[DFT-LDA] Pt4Sc4Mg3Li [P-1] (remark: doubtful: it includes the strain energy of another functional's geometry): enthalpy of formation = -0.9 eV per atom